DFT results

r²SCAN predicts that PdRhRuTa in Pmmm has a total DOS at the Fermi energy calculated with SOC of 0.64 per eV per atom.

r2SCAN+rVV10 predicts that SnLa2Se5 in Pbam has a total DOS at the Fermi energy calculated with SOC of 0.04 per eV per atom.

r²SCAN gives Ir3Co3W2 in Pm a total DOS at the Fermi energy calculated with SOC of 0.50 per eV per atom and a SOC-corrected cohesive energy of 6.19 eV/atom.

r²SCAN gives Ga8Au3Tb3 in Immm a total DOS at the Fermi energy calculated with SOC of 0.23 per eV per atom.

r²SCAN predicts that Pt2Rh3Co2 in Cmmm has a total DOS at the Fermi energy calculated with SOC of 1.00 per eV per atom and a SOC-corrected cohesive energy of 5.04 eV/atom.

r²SCAN predicts that Mg2PtCu3 in R-3m has a total DOS at the Fermi energy calculated with SOC of 0.25 per eV per atom and a SOC-corrected cohesive energy of 3.75 eV/atom.

r²SCAN predicts that GaAuAgMg2 in P2_1/m has a total DOS at the Fermi energy calculated with SOC of 0.27 per eV per atom.

r²SCAN gives HfTiZnIn in P4mm a total DOS at the Fermi energy calculated with SOC of 0.50 per eV per atom.

r²SCAN gives Nb2Ta2Ti3 in C2/m a total DOS at the Fermi energy calculated with SOC of 1.55 per eV per atom and a SOC-corrected cohesive energy of 5.90 eV/atom.

r²SCAN gives Au5Cu in Cmmm a total DOS at the Fermi energy calculated with SOC of 0.29 per eV per atom.

r²SCAN gives Ir4ZrMg3 in Im-3m a total DOS at the Fermi energy calculated with SOC of 0.29 per eV per atom and a SOC-corrected cohesive energy of 5.11 eV/atom.

r²SCAN gives SnFeSc2C in P4/mmm a total DOS at the Fermi energy calculated with SOC of 0.33 per eV per atom.

r²SCAN predicts that VRh5Ir6 in Immm has a total DOS at the Fermi energy calculated with SOC of 0.96 per eV per atom and a SOC-corrected cohesive energy of 5.95 eV/atom.

r²SCAN gives NpRb2O5 in P4/mmm a total DOS at the Fermi energy calculated with SOC of 0.63 per eV per atom.

r²SCAN gives Hf2TiAu in P4/mmm a total DOS at the Fermi energy calculated with SOC of 0.86 per eV per atom.

r²SCAN gives Ga4IrNi3Ca2 in P-4m2 a total DOS at the Fermi energy calculated with SOC of 0.46 per eV per atom.